DFT results

VCr7 (space group Pm-3); DFT-PBEsol; longitudinal speed of sound in a polycrystal 7.393 km/s; transverse speed of sound in a polycrystal 3.809 km/s; elastic Debye temperature 562.2 K
InGaSTe2 (space group Cc); DFT-PBEsol; longitudinal speed of sound in a polycrystal 2.815 km/s; transverse speed of sound in a polycrystal 1.654 km/s; elastic Debye temperature 174.9 K